Calculated properties

Sn2 V1 (P6₂22, #180) / WC (remark: doubtful: it includes the strain energy of another functional's geometry) / formation energy per atom 0.11 eV per atom
B1 N1 (P-6m2, #187) / rev-vdW-DF2 / formation energy per atom 1.17 eV per atom; vs experiment: B1 N1 (hexagonal, P63/mmc): formation enthalpy -60.7 kcal/mol (298 K, combustion calorimetry)
ordered CdSe₀.₅Te₀.₅ (R3m, #160) / SCAN (remark: doubtful: it includes the strain energy of another functional's geometry) / formation energy per atom -0.57 eV per atom
MgAlLuO4 (I4mm) / GGA-PBE / formation energy per atom -2.35 eV per atom
Al2B3N3P2 (Cm) / LDA (remark: doubtful: it includes the strain energy of another functional's geometry) / formation energy per atom -0.77 eV per atom
Rb2CoC2O6 (Fdd2) / PBE+U / formation energy per atom -1.91 eV per atom
Ni1 Pd1 (R-3m, #166) / LDA (remark: doubtful: it includes the strain energy of another functional's geometry) / formation energy per atom 0.10 eV per atom
Al2 Ga1 Lu1 O6 (C2/m, #12) / GGA-PBEsol / formation energy per atom -2.83 eV per atom
Al2 Co8 Nb1 W1 (P3m1, #156) / GGA-PBEsol / formation energy per atom -0.20 eV per atom
As4 Ga3 Mn1 Sr2 (P2/m, #10) / GGA-PBE / formation energy per atom -0.53 eV per atom
As8Se3S (P3m1) / PBE+D3(BJ) / formation energy per atom -0.04 eV per atom
N6 Ta1 W5 (Cm, #8) / r²SCAN (remark: doubtful: it includes the strain energy of another functional's geometry) / formation energy per atom -0.35 eV per atom
ZnCd3O4 (I4mm) / rVV10 / formation energy per atom -0.96 eV per atom
NiCoIn (P63/mmc) / GGA-PBEsol / formation energy per atom 0.22 eV per atom
In2NSe (R-3m) / PET-OMat-S (machine-learned potential) / formation energy per atom 0.08 eV per atom
MgCd2Zn2O5 (R3m) / MACE-MPA-0 (machine-learned potential) / formation energy per atom -1.59 eV per atom